Simulation summary

Calculations on the gas-phase dissociative electron attachment e⁻ + La(NEtMe)2(OH) → La(NEtMe)(OH)⁻ + NEtMe with B2GP-PLYP-D3(BJ)//ωB97X-D3(BJ) (remark: not checked against measurements) yield a thermodynamic threshold (T = 0 K) of 2.84 eV.

Calculations on SiF3CH3(ads) → SiF2CH3(ads) + F(ads) on Si-terminated Mo5Si3(110) with harmonic transition-state theory on RPBE//rev-vdW-DF2 yield a log10(k_rev/s⁻¹) at 300 °C, per site at unit coverages of 3.7 and a log10 of the probability of reaction per surface impingement from the gas at 300 °C of -16.0.

Calculations on an In atom (with a share of the trapped electrons; neighbours O at 2.24, 2.29 and 2.39 Å; nearest metal Zn at 3.03 Å; 4.14 Å from the defect) at interstitial H (charge -1; as a hydroxyl; nearest metals Ga at 2.4 Å, Ga at 2.4 Å, Zn at 2.6 Å, Ga at 3.2 Å and Ga at 3.3 Å) in InGaZnO4 quenched into the amorphous state at 3 K ps⁻¹ with r²SCAN (remark: not checked against measurements; a learned potential made the glass; it may ionize in a larger cell; metals trap two of the electrons, and in HSE06 such forms are almost never as stable as charge +1; without the cell's charged background, about 0.2 eV higher per unit of positive charge; with the core hole its sign may differ) yield an initial-state In 1s core-level binding energy shift relative to the In average in the defect-free film of 0.11 eV and a defect-induced initial-state shift in the In 1s binding energy of the same atom of -0.23 eV.

Calculations on N on an interstitial site at the Shockley partial with a 90° angle between Burgers vector and dislocation line in cubic germanium (#227) (Burgers vector 1/6⟨112⟩, line along ⟨110⟩, glide plane (111), core structure: glide set, with the double-period reconstruction, one defect per 16.1 Å of line) with r²SCAN (remark: this method missed its lab check in Si; the core shifts or is rebuilt, so it depends on the defects' spacing) yield an E_b to the dislocation (E_b > 0 attractive), E_F − E_VBM = 0.02 eV of 1.73 eV and an E_b to the dislocation (E_b > 0 attractive), E_F − E_VBM = 0.24 eV of 1.90 eV.

Calculations on the step in which adsorbed WO(OH)Cl2 and adsorbed H react to give adsorbed WOCl2 and adsorbed H2O on W(110) with harmonic transition-state theory on rev-vdW-DF2 (remark: this method missed its lab check on barriers; the path's real top is probably higher; only an estimate, as no saddle converged; further bonds break past the saddle) yield a log10(k_f/s⁻¹) at 200 °C, per site at unit coverages of -1.0, a log10(k_f/s⁻¹) at 300 °C, per site at unit coverages of 1.3, a log10(k_f/s⁻¹) at 400 °C, per site at unit coverages of 3.0 and a log10(k_rev/s⁻¹) at 300 °C, per site at unit coverages of 12.1.

With HSE06, we obtain for near-interfacial V_O defect with one N atom added, a-Al2O3 on a-InGaZn4O7 (distance from interface 1 into the amorphous InGaZn4O7: 2.2 Å) (remark: one site in one model; the defect moves or rebonds away from this site; includes a wider rearrangement of the stack; this method missed its lab check) a (+5/+4) charge transition level above the VBM of amorphous InGaZn4O7 of 1.15 eV and a (+4/0) charge transition level above the VBM of amorphous InGaZn4O7 of 1.43 eV.

With r²SCAN+rVV10, we obtain for a heterobilayer of ZrSSe over ZrS2, stacked AbC AcB, with atomic planes S, Zr, Se from the bottom up in the upper layer (stacking listed bottom to top, anions in uppercase, layers strained to a common in-plane lattice constant) (remark: not checked against measurements) a valence band maximum at the Γ point with respect to the top-surface vacuum level of -6.194 eV, a projected weight of the highest-energy valence band state on layer 1 from the bottom of 0.00 %, a projected weight of the highest-energy valence band state on layer 2 from the bottom of 100 %, a M-point conduction-band minimum (CBM) measured from the upper-surface vacuum level of -5.283 eV, a projected weight of the lowest-energy conduction band state on layer 1 from the bottom of 92 % and a projected weight of the lowest-energy conduction band state on layer 2 from the bottom of 8 %.

Calculations on a regular Si-Si bond with added O near the interface of SiO2 on Si(001) (distance from interface 2 into the amorphous SiO2: 0.2 Å) with r²SCAN (remark: one site in one model; not checked against measurements) yield an energy gain on capture of a free O atom (positive if bound) without change of the charge state 0 of 7.04 eV, a binding energy relative to an isolated O atom with the Fermi level at the Si valence band maximum (positive = bound) of 7.04 eV, an E_bind (isolated O atom reference, E_F = E_V + E_g/2 of Si, > 0 if bound) of 7.04 eV and an E_bind (isolated O atom reference, E_F = E_CBM(Si), > 0 if bound) of 7.04 eV.